DFT results

| Compound | Symmetry | Theory | Bader volume averaged over Sc sites [Å³] | Bader volume averaged over Ni sites [Å³] | Bader volume averaged over Ru sites [Å³] | Bader volume averaged over Si sites [Å³] |
|---|---|---|---|---|---|---|
| ScNiRuSi2 | #119 | r2SCAN | 11.2 | 13.4 | 19.8 | 14.4 |